Simulation summary

rev-vdW-DF2 gives Bi substituting for Te (site 3 of 3) in W2Mo2S5Te3 (P3m1) (1 in 9) an energy of substitution of 1.17 eV. HSE06 predicts that a thin film exposing the (001) face of Ti<sub>3</sub>SiC (slab thickness of about 12 Å, indexed in the ordered cell, Ti atoms nearest the surface replaced with Nb) has a calculated energy gap of 0.00 eV. vdW-DF2 gives a neutral Si-on-Au antisite in AuCuSi2 (P2/m) (32-atom cell) a density of states within about 0.4 eV of the Fermi energy of 0.236 states/eV per atom. HSEsol gives the (010) surface of CoIn2 (Fddd) (7.0 Å film) (remark: doubtful: it includes the strain energy of another functional's geometry) an E<sub>surf</sub> of 0.25 J/m2. r2SCAN gives the (11-20) face of magnesium cadmium telluride Mg<sub>2</sub>Cd<sub>3</sub>Te<sub>5</sub> (R3m) (4.6-Å-thick slab) an E<sub>surf</sub> of 0.27 J/m2. LDA predicts that the calcium yttrium gold germanide CaYAuGe (F-43m) has a density of states within about 0.2 eV of the Fermi energy of 0.340 states/eV per atom and an average electron speed at the Fermi level of 4.484 10⁵ m/s. LAK gives Co-site Rh (RhCo) in B2 cobalt aluminide (substitution level 1/16) (remark: doubtful: it includes the strain energy of another functional's geometry) an energy of substitution of -1.21 eV. HSE06 predicts that Cs2CuMnI5Cl (Fmm2) has a largest local magnetic moment (spin contribution) of 4.236 μ_B.